First-principles data

cubic Ca6HfSe2S6 (Fm-3m) by HSE06 → formation energy -2.18 eV/atom
monoclinic YNbS4 (P2/c) by r2SCAN+SOC → formation energy -1.58 eV/atom
HgBeZnTe3 (P3m1) by PBEsol → formation energy -0.24 eV/atom
LuMoO4I (C2/m) by BEEF-vdW → formation energy -2.38 eV/atom
LaAlSi2 (P-3m1) by r2SCAN → formation energy -0.56 eV/atom
rhombohedral Cr3N2 (R-3m) by HSE06 → formation energy 0.18 eV/atom
orthorhombic ZrNbN2 (Pmma) by HSE06 → formation energy -1.48 eV/atom
cubic TiNi2Si (Fm-3m) by MACE-MPA-0 (machine-learned potential) → formation energy -0.61 eV/atom